DFT results

RPBE//rev-vdW-DF2 predicts that SiCl2N(CH3)2* → N(CH3)2* + SiCl2* on Si-terminated IrSi(011) (b < a < c) has an energy barrier for the surface reaction from the adsorbed initial state of 0.48 eV.
rev-vdW-DF2 predicts that H–Si bond scission in adsorbed SiH to give adatoms on bromine-precovered Mo(110) (6.2 Br atoms/nm²) (periodic surface cell of 1.12 square nanometres) (remark: this method missed its lab check on clean surfaces' barriers) has an energy barrier for the surface reaction from the adsorbed initial state of 0.46 eV, a reverse activation barrier from the separately adsorbed products of 0.58 eV and a ΔETS relative to the clean surface (gas-phase reference for both) of 0.56 eV.
RPBE//rev-vdW-DF2 predicts that the reaction SiH3Cl* → SiH2Cl* + H* on Si-terminated TaSi2(10-12) (remark: it probably has a faster way to split) has an energy barrier for the surface reaction from the adsorbed initial state of 0.05 eV and a transition-state energy referenced to the vapor-phase reactant of -0.15 eV.
RPBE//rev-vdW-DF2 gives the reaction MoOBr3* → MoOBr2* + Br* on Mo/Si-terminated tetragonal MoSi2(110) an energy barrier for the surface reaction from the adsorbed initial state of 0.18 eV.
optB88-vdW//rev-vdW-DF2 gives the reaction CCO* → C2* + O* on Ru(10-15) (remark: the same calculation in rev-vdW-DF2 missed its lab check) an energy barrier for the surface reaction from the adsorbed initial state of 1.14 eV.
optB88-vdW//rev-vdW-DF2 gives the reaction cyclo[C(CH2CH3)CH2CH2CHCH]* → EtCpH* + H* on Co(0001) (EtCpH: 1-ethylcyclopentadiene) (remark: the same calculation in rev-vdW-DF2 missed its lab check) an energy barrier for the surface reaction from the adsorbed initial state of 0.38 eV.
optB88-vdW//rev-vdW-DF2 predicts that CH2C(CH2)OH(a) → CH2C(CH2)O(a) + H(a) on the Cu(111) facet (remark: the same calculation in rev-vdW-DF2 missed its lab check) has an energy barrier for the surface reaction from the adsorbed initial state of 0.92 eV.
RPBE//rev-vdW-DF2 predicts that cyclo[CH2CH2CH2CH2CH]_ads → cyclo[CH2CH2CH2CHCH]_ads + H_ads at the Ni/Si-terminated NiSi(111) surface has an energy barrier for the surface reaction from the adsorbed initial state of 1.47 eV.
r2SCAN+rVV10//rev-vdW-DF2 predicts that the reaction CpH* → (Cp)* + H* on Ni-terminated δ-Ni2Si(100) (axes b < a < c) (remark: the same calculation in rev-vdW-DF2 missed its lab check) has an energy barrier for the surface reaction from the adsorbed initial state of 1.07 eV and a transition-state energy referenced to the vapor-phase reactant of -1.34 eV.
rev-vdW-DF2 predicts that the reaction Al(C2H5)2(acac)* → Al(C2H5)(acac)* + C2H5* on Al-terminated RuAl(100) (acac: acetylacetonate) (remark: this method missed its lab check) has an energy barrier for the surface reaction from the adsorbed initial state of 0.53 eV and a transition-state energy referenced to the vapor-phase reactant of -2.19 eV.
rev-vdW-DF2 gives the reaction CNH2* → NH2* + C* on Si/Ti-terminated C54-TiSi2(131) (axes a < b < c) (remark: this method missed its lab check; the surface itself rearranges) an energy barrier for the surface reaction from the adsorbed initial state of 1.10 eV.
RPBE//rev-vdW-DF2 predicts that the decomposition BBB* → B2* + B* over Al-terminated γ-TiAl(110) (remark: the saddle has no imaginary mode on a rigid slab; the surface itself rearranges) has an energy barrier for the surface reaction from the adsorbed initial state of 1.31 eV.
r2SCAN+rVV10//rev-vdW-DF2 predicts that breakdown of Ir(C2H5)(CO)3 already adsorbed on iridium (111) into Ir(CO)3* and C2H5* (remark: the same calculation in rev-vdW-DF2 missed its lab check; a ligand is bound by another atom than usual; the barrier may be far too high, as the path may not begin at the reactant's lowest pose) has an energy barrier for the surface reaction from the adsorbed initial state of 1.52 eV.
r2SCAN+rVV10//rev-vdW-DF2 gives Al(N(CH3)2)(Me-amd)* → Al(Me-amd)* + N(CH3)2* on the Al/Rh-terminated RhAl(110) surface (Me-amd: N,N'-dimethylacetamidinate) (remark: the same calculation in rev-vdW-DF2 missed its lab check) an energy barrier for the surface reaction from the adsorbed initial state of 0.79 eV.
rev-vdW-DF2 gives the reaction SiH* → H* + Si* on Ru/Si-terminated CsCl-type RuSi(110) (remark: this method missed its lab check) an energy barrier for the surface reaction from the adsorbed initial state of 0.42 eV.
r2SCAN+rVV10//rev-vdW-DF2 predicts that scission of surface-bound CH2CCH into surface-bound CH2C and CH on the Al termination of θ-CuAl2(001) (remark: the same calculation in rev-vdW-DF2 missed its lab check) has an energy barrier for the surface reaction from the adsorbed initial state of 1.93 eV.